Task: estimate the DFT (PBEsol) result for the (11-20) surface of AlB2-type HfB2 (space group P6/mmm) (7.8 Å film).
Answer: surface energy per unit area 3.98 J/m²

Q: What does DFT (PBEsol) give for a PtGeO3(010) slab (space group No. 9) (t_film = 17.6 Å)?
A: The surface energy per unit area is 1.37 J/m².

Q: What does DFT (PBEsol) give for the (100) surface of PbZnPF (space group P4/nmm) (7.9 Å film)?
A: The theoretical band gap is 1.16 eV.

Task: estimate the DFT (PBE) result for Ca2AgGa (space group No. 38).
Answer: theoretical band gap 0.00 eV

Q: What does DFT-LDA give for a two-dimensional structure of ZrSnS4 (space group No. 10) (number of layers: 1)?
A: The electron affinity is 6.58 eV.

Task: estimate the DFT (PBE) result for 1T-PtSe2 (remark: doubtful: it includes the strain energy of another functional's geometry).
Answer: formation energy -0.35 eV atom⁻¹

Q: What does DFT (PBE) give for a TiVSi4(110) slab (space group No. 22) (t_film = 6.1 Å)?
A: The surface energy per unit area is 2.36 J/m².

Q: What does WC give for the (100) surface of TaWGe4 (space group Cmmm) (7.1 Å film)?
A: The electronic DOS in a window of about ±0.2 eV centered on the Fermi energy is 0.737 states/eV per atom.

Task: estimate the DFT (PBE) result for Mg6P3Br2Cl (space group No. 155).
Answer: theoretical band gap 0.53 eV

Q: What does r2SCAN meta-GGA give for LiAuAsCl (space group No. 59)?
A: The electronic DOS in a window of about ±0.4 eV centered on the Fermi energy is 0.192 states/eV per atom.

Q: What does PBE0@PBE give for a 2H-AlP(11-20) slab (t_film = 7.7 Å)?
A: The electron affinity is 3.43 eV.

Task: estimate the DFT (PBEsol) result for HfZrTiN3 (space group No. 156).
Answer: electronic DOS in a window of about ±0.4 eV centered on the Fermi energy 0.343 states/eV per atom

Task: estimate the HSE06 hybrid DFT result for ordered GeS0.5Te0.5 (space group No. 8).
Answer: theoretical minimum vertical band gap 0.738 eV

Task: estimate the HSE06 hybrid DFT result for CuP2 (space group No. 14).
Answer: theoretical minimum vertical band gap 1.555 eV

Q: What does DFT (PBEsol) give for Ga3AlIn2N6 (space group No. 157)?
A: The directionally averaged hole effective mass (harmonic mean) is 0.377 mₑ, the polycrystalline shear modulus in the Voigt-Reuss-Hill approximation is 85.45 GPa, the E_VRH is 219.6 GPa, the single-crystal elastic constant C11 is 293.6 GPa and the single-crystal elastic constant C12 is 121.0 GPa.

Q: What does DFT (PBEsol) give for Z phase (NbCrN) (at a (001) biaxial strain of -1.2%)?
A: The electronic DOS in a window of about ±0.4 eV centered on the Fermi energy is 0.374 states/eV per atom.